{"formula": "Cs2RbK3At6", "sg": "Cm", "xc": "PBE0", "remark": "doubtful: it includes the strain energy of another functional's geometry", "mixing energy relative to CsK2At3 and CsRb2At3 in the P-3m1 structure [meV atom⁻¹]": 0.886}
{"formula": "Co2NiRu5", "sg": "I4/mmm", "xc": "GGA-PBEsol", "total magnetic moment per atom [Bohr magnetons per atom]": 0.15}
{"formula": "SrCu4As2", "sg": "R-3m", "xc": "GGA-PBEsol", "wavenumber of the lowest-lying optical phonon at the Brillouin zone centre (negative if imaginary) [cm-1]": 63.16}
{"formula": "NaTaN2", "sg": "I-42d", "xc": "HSE06", "theoretical band gap [eV]": 3.75}
{"formula": "Sn2Si3Ge5", "sg": "R3m", "xc": "PET-OMAD-S (machine-learned potential)", "bulk elastic modulus [GPa]": 62}
{"formula": "GaPS2Se2", "sg": "P1", "xc": "r²SCAN", "volume per atom [Å³/atom]": 24.8}
{"formula": "Nb2CN", "sg": "Amm2", "xc": "LDA", "remark": "doubtful: it includes the strain energy of another functional's geometry", "formation enthalpy [eV atom⁻¹]": -0.98}
{"formula": "Sc2InGaO6", "sg": "P-3m1", "case": "at 1.5 GPa", "xc": "GGA-PBEsol", "remark": "without LO-TO splitting", "top zone-centre optical mode [cm-1]": 660}
{"formula": "BeCd3STe3", "sg": "R3m", "xc": "GGA-PBEsol", "wavenumber of the lowest-lying optical phonon at the Brillouin zone centre (negative if imaginary) [cm-1]": 24.70}
{"formula": "Y3As2Bi", "sg": "P-3m1", "case": "-0.8% biaxial strain in the (0001) plane", "xc": "r²SCAN", "remark": "without LO-TO splitting", "top zone-centre optical mode [cm-1]": 205}
{"formula": "Ca3PdAs4", "sg": "Immm", "xc": "r²SCAN", "remark": "doubtful", "average DOS within approximately ±0.2 eV of the Fermi level [states/eV per atom]": 0.266}
{"formula": "GaSc4N5", "sg": "Imm2", "xc": "M06-SX", "theoretical minimum direct energy gap [eV]": 4.103}
{"formula": "RbBaBi", "sg": "P63/mmc", "xc": "r²SCAN", "electron effective mass [mₑ]": 0.14}
{"formula": "SrCO3", "sg": "C2/m", "xc": "HISS+SOC", "theoretical band gap [eV]": 7.14}
{"formula": "LaAg2Ga2", "sg": "I4/mmm", "xc": "rev-vdW-DF2", "formation enthalpy [eV atom⁻¹]": -0.43}
{"formula": "TiMo2TaSi4", "sg": "Pmm2", "xc": "HSE06", "formation enthalpy [eV atom⁻¹]": -0.34}